SrCaBi₂O₆ (space group R3, No. 146) was studied in MACE-MPA-0 (machine-learned potential) (remark: doubtful: this method may have relaxed the cell to another structure than the given one), where its Hill-averaged shear modulus GH equals 42.23 GPa, its Hill-averaged Young's modulus equals 111.1 GPa and its maximum phonon frequency at Γ (simulation cell) equals 438.6 cm⁻¹. Within DFT (PBEsol), SrCuP (space group P-6m2) is found to have an average volume per atom of 20.1 Å3/atom.